Computed values

Σ51 (551)[1-10] symmetric tilt grain boundary in fcc Cu, tensile test perpendicular to the GB plane at 0 K with fixed in-plane lattice parameters, 48-site bicrystal 2.5 Å wide at its narrowest, GBs 12 Å apart, E_cut = 450 eV by DFT-r2SCAN (remark: not checked against measurements; a rearranged structure's, as its atoms slid first; usually a few % past an instability) → ideal strength in tension, taken as the highest normal stress 19.4 GPa